Calculated properties

Q: What does SevenNet-l3i5+D3(BJ) (machine-learned potential) give for rhombohedral AlGaIn2S6 in R3?
A: The enthalpy of formation is -0.76 eV atom⁻¹.

Q: What does r²SCAN give for trigonal ZrSi5C6 in P3m1?
A: The electron effective mass is 0.82 mₑ.

Q: What does HSE06@PBE give for trigonal Ga3PAs2 in P3m1 (under 6 GPa)?
A: The calculated energy gap is 1.45 eV.

Task: estimate the MACE-MPA-0 (machine-learned potential) result for monoclinic CdSn2CaO4 in Pm.
Answer: volume 18.7 Å³/atom

Task: estimate the LAK result for rhombohedral ScLi6Pb in R-3m (fixed NaLi6Sc cell).
Answer: calculated energy gap 0.00 eV

Task: estimate the GFN1-xTB (tight binding) result for tetragonal B3P2As in I-4m2 (remark: without LO-TO splitting).
Answer: top zone-centre optical mode 764 cm-1

Task: estimate the r²SCAN result for C15 LaAl2.
Answer: theoretical density 4.777 g cm⁻³, nearest-neighbor distance averaged over all atoms 3.038 Å, lattice constant a 8.125 Å and ⟨dNN⟩ (Al site, 6-fold coordination) 2.873 Å
In the lab, it shows a density of 4.74 g/cm³ (X-ray density) and a = 8.18 Å (C15 (Cu2Mg type), diffraction).

Task: estimate the MACE-MPA-0 (machine-learned potential) result for monoclinic ordered Ta0.25Nb0.75O2 in C2/m (remark: without LO-TO splitting).
Answer: top zone-centre optical mode 614 cm-1

Task: estimate the GGA-PBE result for trigonal Sr3SiSe in P3m1.
Answer: enthalpy of formation -0.77 eV atom⁻¹

Q: What does PET-OMat-S (machine-learned potential) give for orthorhombic NiPdGe in Pmn2_1 (remark: doubtful: it relaxed to a cell whose proportions differ from the given one's by over 8%)?
A: The enthalpy of formation is -0.34 eV atom⁻¹.

Q: What does GGA-PBEsol give for AlGa3N2P2 in P3m1 (+2.4% biaxial strain in the (0001) plane)?
A: The lattice constant a is 3.585 Å, the c lattice constant is 11.53 Å, the theoretical density is 4.221 g cm⁻³, the nearest-neighbor distance averaged over all atoms is 2.065 Å, the shortest Ga–neighbor distance in the first coordination shell is 1.952 Å and the maximum first-shell Ga–neighbour separation r_max is 2.353 Å.

Q: What does DFT-LDA give for monoclinic ordered TiCl1.5Br1.5 in Pm (remark: doubtful: it includes the strain energy of another functional's geometry)?
A: The enthalpy of formation is -1.70 eV atom⁻¹.

Task: estimate the SevenNet-l3i5+D3(BJ) (machine-learned potential) result for orthorhombic AlGaAg2S4 in Ama2.
Answer: enthalpy of formation -0.61 eV atom⁻¹

Q: What does GFN1-xTB (tight binding) give for cubic WS3 in Pm-3m ((001) in-plane biaxial strain of +3%)?
A: The calculated energy gap is 0.00 eV.

Q: What does GGA-PBE give for Tl2ClBr in P4mm (remark: doubtful)?
A: The electron effective mass is 0.23 mₑ.

Task: estimate the r²SCAN result for tetragonal ordered Zr0.5Ti0.5N in P4/mmm.
Answer: enthalpy of formation -1.91 eV atom⁻¹